Simulation summary

Q: What does HSE06 hybrid DFT give for the (100) Al2GaInP4 surface (#121) (film 5.6 angstroms in thickness)?
A: The calculated band gap E$_g$ is 1.78 eV.

Q: What does HSE06 hybrid DFT give for a (1 0 0)-oriented Ag$_2$SiSe$_3$ surface (Cmc2$_1$) (6.0-Å-thick slab)?
A: The γ$_{surf}$ is 0.11 J m-2.

Q: What does HSE06 hybrid DFT give for PtPd$_3$Bi$_8$ (R$\bar{3}$) (remark: doubtful: it includes the strain energy of another functional's geometry)?
A: The E$_f$ is -0.30 eV atom⁻¹.

Task: estimate the r2SCAN meta-GGA result for $\mathrm{Sc_{U}}$ (site 1 of 4) in U$_4$B$_3$C$_5$ (Pmm2) (25% Sc doping).
Answer: lattice constant a 3.221 Å, lattice parameter b 3.589 Å, cell parameter along the c axis 11.78 Å, mean dopant–neighbour distance over the 11 closest atoms 2.580 Å and relative change in mean atomic volume -2.092 %

Task: estimate the r2SCAN meta-GGA result for the (110) surface of Rh3PtAl4 (P4/mmm) (10.4 Å film).
Answer: work function Φ 4.82 eV

Task: estimate the DFT (PBEsol) result for Mo$_4$CdGeC$_2$ (Amm2).
Answer: density of states within about 0.4 eV of the Fermi energy 0.536 states/eV per atom

Task: estimate the HSE06 hybrid DFT result for a slab cut parallel to the (100) plane of PdPb$_2$ (around 14 angstroms thick, outermost lead swapped out for tin).
Answer: calculated band gap E$_g$ 0.00 eV

Q: What does DFT-LDA give for a (11$\bar{2}$0)-oriented LaAg$_2$Zn surface (R$\bar{3}$m) (11.4-Å-thick slab)?
A: The work function Φ is 3.94 eV.

Q: What does vdW-DF-cx give for $\mathrm{Cd_{Cu}}$ in La$_4$CuZn (P4/mmm) (on 1 of 4 sublattice sites) (remark: doubtful: it includes the strain energy of another functional's geometry)?
A: The ΔE$_{sub}$ is -0.36 eV.

Task: estimate the SevenNet-0 (machine-learned potential) result for $\mathrm{H_{i}}^{0}$ in SrMg$_2$Rh$_2$ (I4/mmm) (25-site supercell, all Δμ = 0 relative to the elemental phases).
Answer: formation enthalpy -0.68 eV

Task: estimate the DFT-LDA result for $\mathrm{S_{N}}$ in Al$_4$NPAs$_2$ (Pmm2) (on 1 of 4 sublattice sites).
Answer: density of states within about 0.4 eV of the Fermi energy 0.088 states/eV per atom

Q: What does HSE06 hybrid DFT give for a (11$\bar{2}$0)-oriented Co$_2$AgCu surface (R$\bar{3}$m) (6.5-Å-thick slab) (remark: doubtful: it includes the strain energy of another functional's geometry)?
A: The γ$_{surf}$ is 0.88 J m-2.